Compound  Space group  Theory  Remark  Net moment [μB per atom]
BePdBr4  C2/c, no. 15  HSE06+D3  -  0.0
Rb2TlFeF6  Fm-3m, no. 225  r2SCAN+U  -  0.0
Li2Fe3Ni9P7  P-6, no. 174  PBEsol  the magnetic order is undecided  0.0
LiBiSe2  Fd-3m, no. 227  HSEsol  -  0.0
Ag7Hg2Cl11  C2/m, no. 12  r2SCAN  -  0.0
AcTcGe  P4/nmm, no. 129  r2SCAN  -  0.0
NaOH·4H2O  Pm, no. 6  r2SCAN+rVV10  -  0.0
Cs2PtIrO4  C2/m, no. 12  r2SCAN  the magnetic order is undecided  0.0
Fe8Zn2C  Cmmm  r2SCAN  -  1.8
gamma-Li3BN2  -  r2SCANh  -  0.0
La3Co4Ge4  I4/mmm, no. 139  r2SCAN  -  0.0
CsPdPS4  I4/mcm  r2SCAN+rVV10  -  0.0
Tl2PbGeTe4  I-42m, no. 121  r2SCAN+rVV10  -  0.0
Th7Ni3As14  Imm2  r2SCAN  -  0.0
Cs3Pd6Se8  Amm2, no. 38  r2SCAN  -  0.0
CoRhSi2  P21, no. 4  r2SCAN+rVV10  -  0.0